{"formula": "CaPt6Hg3B2", "sg": "P6/mmm", "xc": "r2SCAN", "magnetization M [μ_B/atom]": 0.00}
{"formula": "Bi2WO6", "sg": "C2/m", "xc": "r²SCAN+rVV10", "magnetization M [μ_B/atom]": 0.00}
{"formula": "BeB2N2", "sg": "R-3m, No. 166", "xc": "r²SCAN+rVV10", "magnetization M [μ_B/atom]": 0.00}
{"formula": "LiNb6O12", "sg": "P-1, No. 2", "xc": "r2SCAN", "remark": "the magnetic order is undecided", "magnetization M [μ_B/atom]": 0.01}
{"formula": "Ta2CN", "sg": "P4/mmm, No. 123", "xc": "r2SCAN", "magnetization M [μ_B/atom]": 0.00}
{"formula": "Pd3Se2", "sg": "R32", "xc": "r²SCAN+rVV10", "magnetization M [μ_B/atom]": 0.00}
{"formula": "KMnO4", "sg": "Pnma", "xc": "r²SCAN+U", "magnetization M [μ_B/atom]": 0.00}
{"formula": "SrIrSi4", "sg": "Pmma, No. 51", "xc": "PBEsol", "magnetization M [μ_B/atom]": 0.00}
{"formula": "Ba3O(O2)2", "sg": "I4mm, No. 107", "xc": "r2SCAN", "magnetization M [μ_B/atom]": 0.00}
{"formula": "CsCu3S4", "sg": "I-42m, No. 121", "xc": "r²SCAN+rVV10", "magnetization M [μ_B/atom]": 0.00}
{"formula": "Mg7TiO9", "sg": "P312", "xc": "HSE06", "magnetization M [μ_B/atom]": 0.00}
{"formula": "HgNi15TiSi7O32", "sg": "Cm, No. 8", "xc": "r²SCAN+U", "magnetization M [μ_B/atom]": 0.00}